4H-SiC, substitutional Cr impurity at the C site, Cr_C at the k site of the 4H polytype, relaxed off-site to a vacancy-interstitial-like geometry, q = +1, 3 unpaired electrons, 1×10²⁰ defects cm⁻³, without phonon-carrier scattering, isotropic average
functional: PBEsol (partly with r2SCAN force constants) + T-matrix and Boltzmann transport
remark: the same calculation in r2SCAN missed its lab check on dopants that give free carriers; leaves out scattering by the defect's spin or reorientation; from a small supercell, whose images affect the defect strongly
κ$_{lat}$ at 300 K with the defects modeled as pure mass disorder: 241 W/mK